Calculated properties

We ran r²SCAN+rVV10 on Cs2TlBaBr5 (Cmc21) and found that its principal EFG component Vzz at the Tl site is -12.6 ×10²¹ V/m², its asymmetry parameter of the electric field gradient at Tl is 0.95, its principal EFG component Vzz at the Ba site is 5.68 ×10²¹ V/m², its asymmetry parameter of the electric field gradient at Ba is 0.49, its modulus of the barium nuclear quadrupole coupling e²Qq/h is 32.4 MHz and its frequency of the uppermost Ba NQR line is 16.8 MHz.
When Ta4FeCu (P4/mcc) is calculated with r²SCAN, the principal EFG component Vzz at the Ta site is 9.34 ×10²¹ V/m², the asymmetry parameter of the electric field gradient at Ta is 0.77, the modulus of the tantalum nuclear quadrupole coupling e²Qq/h is 716 MHz, the frequency of the uppermost Ta NQR line is 144 MHz, the principal EFG component Vzz at the Fe site is 0.81 ×10²¹ V/m² and the asymmetry parameter of the electric field gradient at Fe is 0.00.
When K₂VF₆ (C2/m, no. 12) is calculated with r²SCAN+U, the principal EFG component Vzz at the K site is -0.31 ×10²¹ V/m², the asymmetry parameter of the electric field gradient at K is 0.90, the modulus of the potassium nuclear quadrupole coupling e²Qq/h is 0.449 MHz, the frequency of the uppermost K NQR line is 0.253 MHz, the principal EFG component Vzz at the V site is 11.7 ×10²¹ V/m² and the asymmetry parameter of the electric field gradient at V is 0.19.
We ran r²SCAN+rVV10 on Ba₂La₃S₆ (C2/m, no. 12) and found that its principal EFG component Vzz at the Ba site is -6.14 ×10²¹ V/m², its asymmetry parameter of the electric field gradient at Ba is 0.02, its modulus of the barium nuclear quadrupole coupling e²Qq/h is 35.1 MHz and its frequency of the uppermost Ba NQR line is 17.5 MHz.
We ran r²SCAN+rVV10 on Cs₃H₂I₃ (P-1, no. 2) and found that its principal EFG component Vzz at the H site is 2.93 ×10²¹ V/m², its asymmetry parameter of the electric field gradient at H is 0.07, its modulus of the hydrogen nuclear quadrupole coupling e²Qq/h is 0.203 MHz and its frequency of the uppermost H NQR line is 0.155 MHz.
When K₂NiSb₂ (Cmcm, no. 63) is calculated with r²SCAN+rVV10, the principal EFG component Vzz at the Ni site is -5.78 ×10²¹ V/m², the asymmetry parameter of the electric field gradient at Ni is 0.42, the modulus of the nickel nuclear quadrupole coupling e²Qq/h is 22.7 MHz, the frequency of the uppermost Ni NQR line is 11.7 MHz, the principal EFG component Vzz at the Sb site is 28.4 ×10²¹ V/m² and the asymmetry parameter of the electric field gradient at Sb is 0.07.
We ran r²SCAN+rVV10 on Cs₃YTh₂S₆ (C2/m, no. 12) and found that its principal EFG component Vzz at the Y site is 1.29 ×10²¹ V/m², its asymmetry parameter of the electric field gradient at Y is 0.04, its principal EFG component Vzz at the Th site is 11.8 ×10²¹ V/m², its asymmetry parameter of the electric field gradient at Th is 0.01, its modulus of the thorium nuclear quadrupole coupling e²Qq/h is 887 MHz and its frequency of the uppermost Th NQR line is 266 MHz.
We ran r²SCAN+rVV10 on C10H9AuBrNS (P-1) and found that its principal EFG component Vzz at the N site is -4.58 ×10²¹ V/m², its asymmetry parameter of the electric field gradient at N is 0.12, its modulus of the nitrogen nuclear quadrupole coupling e²Qq/h is 2.26 MHz, its frequency of the uppermost N NQR line is 1.76 MHz, its principal EFG component Vzz at the S site is 17.1 ×10²¹ V/m² and its asymmetry parameter of the electric field gradient at S is 0.54.
We ran r²SCAN+rVV10 on Tl2Cu2Hf3Se8 (C2/m) and found that its principal EFG component Vzz at the Tl site is -3.79 ×10²¹ V/m², its asymmetry parameter of the electric field gradient at Tl is 0.37, its principal EFG component Vzz at the Cu site is -0.56 ×10²¹ V/m², its asymmetry parameter of the electric field gradient at Cu is 0.83, its modulus of the copper nuclear quadrupole coupling e²Qq/h is 2.96 MHz and its frequency of the uppermost Cu NQR line is 1.64 MHz.
When V6Cr2Ga (C2/m) is calculated with r²SCAN, the principal EFG component Vzz at the Cr site is 3.29 ×10²¹ V/m², the asymmetry parameter of the electric field gradient at Cr is 0.86, the modulus of the chromium nuclear quadrupole coupling e²Qq/h is 11.9 MHz, the frequency of the uppermost Cr NQR line is 6.65 MHz, the principal EFG component Vzz at the Ga site is 1.76 ×10²¹ V/m² and the asymmetry parameter of the electric field gradient at Ga is 0.27.
When Ca₂Ir₂In₃Ge (Cm, no. 8) is calculated with r²SCAN, the principal EFG component Vzz at the Ge site is 10.6 ×10²¹ V/m², the asymmetry parameter of the electric field gradient at Ge is 0.46, the modulus of the germanium nuclear quadrupole coupling e²Qq/h is 50.4 MHz and the frequency of the uppermost Ge NQR line is 8.25 MHz.
When Ra₄RhI₄ (C2/m, no. 12) is calculated with r²SCAN+rVV10, the principal EFG component Vzz at the Rh site is 8.73 ×10²¹ V/m² and the asymmetry parameter of the electric field gradient at Rh is 0.41.